r2SCAN-L predicts that Ta3Se4 (P63/m) has an electronic DOS in a window of about ±0.4 eV centered on the Fermi energy of 0.392 states/eV per atom.
r2SCAN+SOC gives the neutral Y vacancy in trigonal Ag3Au2Y3 (P31m) (24-atom cell, from the pure elements) (remark: doubtful: it includes the strain energy of another functional's geometry) an E_f of 2.99 eV.
HSE06 predicts that the (010) surface of Mg2Y3Au3In (Amm2) (13.0 Å film) has a work function φ of 3.44 eV.
PBEsol gives the neutral Sc vacancy (12-fold site) in tetragonal OSc2Y2 (P4/mmm) (30-atom cell) an electronic DOS in a window of about ±0.4 eV centered on the Fermi energy of 1.141 states/eV per atom.
HSE06 predicts that the neutral W vacancy in B2 MoW (Pm-3m) (32-atom cell, Mo-rich) (remark: doubtful: it includes the strain energy of another functional's geometry) has an E_f of 4.15 eV.
PBEsol gives Si-site Pb in tetragonal Ir3Si (I4/mcm) (1 in 8) a ΔE_sub of 4.35 eV.
optB88-vdW predicts that Ge-site Sb (3-fold site) in monoclinic Ag2Ca3Ge4 (C2/m) (1 in 12) has an electronic DOS in a window of about ±0.4 eV centered on the Fermi energy of 0.357 states/eV per atom.
HSE06+D3(BJ) predicts that the neutral O vacancy (site 3 of 3) in monoclinic O8PtS2 (C2/m) (33-atom cell) has a calculated width of the largest electronic gap close to EF of 3.369 eV and a calculated E_LUMO − E_HOMO of 3.369 eV.
vdW-DF gives the neutral Ba vacancy in cubic Ba4LaO12Sn3 (Im-3m) (40-atom cell, from the pure elements) an E_f of 8.89 eV.
r2SCAN+D3(BJ)+SOC gives the neutral Ti vacancy in tetragonal Pt6SnTi (P4/mmm) (32-atom cell) an electronic DOS in a window of about ±0.4 eV centered on the Fermi energy of 0.501 states/eV per atom.
r²SCAN gives the neutral Al vacancy in rhombohedral AlBaCaCu (R3m) (28-atom cell, from the pure elements) an E_f of 1.05 eV.
HISS gives a (101) slab of tetragonal GdNbO4 (I41/a) (4.7 Å film) a magnetization M of 1.17 μ_B/atom.